DFT results

We ran r2SCAN+rVV10 on one H2O molecule in amorphous SiO2 of low density (at one cell's bottleneck, centred 3.04 Å from the nearest atom of the undisturbed glass, closest contact H to O 2.51 Å, at the transition state) (remark: the glass is a bond-switching model; one of the path's saddles is unconfirmed, so the barrier may be too low; a lower path may be missing) and found that its ω_harm of the guest (7th highest mode, fixed host) is 80 cm-1.
We ran r2SCAN+rVV10 on one H2 molecule in amorphous porous organosilicate (SiCOH) with a 2:3 molar ratio of methyl groups to silicon (Si27C18O45H54 structural model) (at one cell's bottleneck, centred 1.94 Å from the nearest atom of the undisturbed glass, closest contact H to H 2.32 Å, at the transition state) (remark: the glass is a bond-switching model; one of the path's saddles is unconfirmed, so the barrier may be too low) and found that its highest harmonic normal-mode frequency of the gas species with the glass network fixed is 4390 cm-1, its harmonic wavenumber ν̃ of the 2nd highest guest mode in a rigid glass matrix is 300 cm-1, its 3rd highest harmonic vibrational wavenumber of the guest in the rigid glass is 220 cm-1, its ω_harm of the guest (4th highest mode, fixed host) is 190 cm-1 and its ω_harm of the guest (5th highest mode, fixed host) is 140 cm-1.
When one N2 molecule in amorphous carbon hydrogenated to 36 at.% H (model composition C96H54) (at one cell's bottleneck, in a ring of 25 C atoms, centred 1.52 Å from the nearest atom of the undisturbed glass, closest contact N to H 2.10 Å, at the transition state) is calculated with r2SCAN+rVV10 (remark: the glass is a bond-switching model; for the intact gas, which may also react with the glass), the highest harmonic normal-mode frequency of the gas species with the glass network fixed is 2420 cm-1, the harmonic wavenumber ν̃ of the 2nd highest guest mode in a rigid glass matrix is 340 cm-1, the 3rd highest harmonic vibrational wavenumber of the guest in the rigid glass is 290 cm-1, the ω_harm of the guest (4th highest mode, fixed host) is 250 cm-1 and the ω_harm of the guest (5th highest mode, fixed host) is 170 cm-1.
When one Xe atom in SiOCN glass (H atomic fraction 11%, model stoichiometry Si40O40N18C10H14) (at one cell's bottleneck, in a ring of 11 Si, 2 C, 2 N and 7 O atoms, centred 2.32 Å from the nearest atom of the undisturbed glass, closest contact Xe to H 2.56 Å, at the transition state) is calculated with r2SCAN+rVV10 (remark: the glass is a bond-switching model), the highest harmonic normal-mode frequency of the gas species with the glass network fixed is 130 cm-1 and the harmonic wavenumber ν̃ of the 2nd highest guest mode in a rigid glass matrix is 100 cm-1.
We ran r2SCAN+rVV10 on one CO2 molecule in bridged organosilica glass (SiCOH) with 25% CH2 and 75% O bridges (simulated as Si32C16O48H32) (at one cell's bottleneck, in a ring of 8 Si and 8 O atoms, centred 2.13 Å from the nearest atom of the undisturbed glass, closest contact O to H 2.10 Å, at the transition state) (remark: the glass is a bond-switching model) and found that its highest harmonic normal-mode frequency of the gas species with the glass network fixed is 2420 cm-1, its harmonic wavenumber ν̃ of the 2nd highest guest mode in a rigid glass matrix is 1360 cm-1, its 3rd highest harmonic vibrational wavenumber of the guest in the rigid glass is 630 cm-1, its ω_harm of the guest (4th highest mode, fixed host) is 630 cm-1, its ω_harm of the guest (5th highest mode, fixed host) is 210 cm-1 and its ω_harm of the guest (6th highest mode, fixed host) is 190 cm-1.